Task: estimate the HISS result for a Ni2 W1(110) slab (Immm) (6.4 Å film) (remark: doubtful: it includes the strain energy of another functional's geometry).
Answer: surface energy 2.89 J/m2

Q: What does HSE12s give for an Al2 Pt8 Rh1(100) slab (C2/m) (13.3 Å film) (remark: doubtful: it includes the strain energy of another functional's geometry)?
A: The surface energy is 2.08 J/m2.

Task: estimate the DFT (PBEsol) result for an O4 S1 Te1(100) slab (Ima2) (9.9 Å film).
Answer: surface energy 0.46 J/m2

Task: estimate the MACE-MPA-0 (machine-learned potential) result for a Pt3 Ru2(10-11) slab (R-3m) (7.0 Å film).
Answer: surface energy 2.27 J/m2

Task: estimate the PBEsol+D3 result for a Cd1 O2 Rb2(001) slab (Pbcn) (12.6 Å film) (remark: doubtful: it includes the strain energy of another functional's geometry).
Answer: surface energy 0.64 J/m2

Task: estimate the DFT (PBEsol) result for a N3 Ta1 Zn2(100) slab (Cmc2_1) (9.7 Å film).
Answer: surface energy 1.06 J/m2

Task: estimate the PBEsol+D3(BJ) result for an Al1 In4 N5(100) slab (I-4m2) (5.1 Å film) (remark: doubtful: it includes the strain energy of another functional's geometry).
Answer: surface energy 1.99 J/m2

Q: What does DFT (PBEsol) give for a Co1 Mn8(100) slab (I4/mmm) (11.0 Å film) (remark: doubtful)?
A: The surface energy is 2.96 J/m2.